At the HSE level, the (001) facet of perovskite CaNbO3 (8.2 Å slab) shows a theoretical E_gap of 0.0 eV.
According to r²SCAN, HfNiSi2 (hafnium nickel silicide) (#11) has a theoretical E_gap of 0.0 eV.
According to SG4, the (11-20) facet of Pt-Ni-Al compound PtNi3Al6 (#156) (4.1 Å slab) has a theoretical E_gap of 0.0 eV.
According to TM, the (110) facet of In2GaTe3 (indium gallium telluride) (#139) (12.1 Å slab) has a theoretical E_gap of 0.0 eV.
According to HSE, a thin (010)-oriented layer of FeCo2B (iron cobalt boride) (≈10 Å thick, Co → Pd substitution at the outermost Co sites) has a theoretical E_gap of 0.0 eV.
At the DFT-LDA level, the Mn-Pt-Cu-Al compound MnPtCuAl (#216) shows a theoretical E_gap of 0.0 eV.
At the HISS level, the (11-20) surface of LiRaFeF6 (P312) (10.6 Å film) shows a theoretical E_gap of 6.1 eV.
At the r²SCAN level, the (100) facet of Rh-Ni compound Rh4Ni5 (#139) (15.5 Å slab) shows a theoretical E_gap of 0.0 eV.
At the HSE level, the (010) surface of Sr2SnO2S2 (C2/m) (5.7 Å film) shows a theoretical E_gap of 2.5 eV.
According to DFT-LDA, the (100) facet of SrCoSi (strontium cobalt silicide) (#129) (7.7 Å slab) has a theoretical E_gap of 0.0 eV.
At the TM level, the (10-10) facet of Pd-Au-Zn compound Pd2AuZn6 (#189) (12.7 Å slab) shows a theoretical E_gap of 0.0 eV.
At the HSE level, the (10-10) facet of ScAg2InO4 (scandium silver indium oxide) (#164) (11.2 Å slab) shows a theoretical E_gap of 2.0 eV.
At the HSE level, the (110) facet of Ir-Rh-In compound IrRh4In5 (#123) (8.8 Å slab) shows a theoretical E_gap of 0.0 eV.
According to r2SCAN+SOC, Y3AuAl3Si2 (P-62m) has a theoretical E_gap of 0.0 eV.
According to GGA-PBEsol, the (110) facet of Ti-Mo-Au compound Ti2MoAu (#225) (8.9 Å slab) has a theoretical E_gap of 0.0 eV.
According to r²SCAN, U2TlSe6 (Immm) has a theoretical E_gap of 0.0 eV.